Simulation summary

1. antipolar o-Hf0.5Zr0.5O2 (010) film (Pbca, freestanding, 6 cation layers thick), indices based on a 10.0 × 5.2 × 5.1 Å unit cell, layered Hf/Zr ordering, 2 adsorbed HF per face, 51 Å² surface cell: one-shot HSE06 on r²SCAN+rVV10 orbitals and geometries (remark: not checked against measurements) surface energy (mean of both faces, relative to the crystal and free HF at 0 K) 0.10 J m⁻², energy with respect to the bulk monoclinic (P21/c) phase and isolated HF at 0 K 81.4 meV per cation, energy of the parent bulk crystal relative to the bulk monoclinic (P21/c) phase 54.8 meV per cation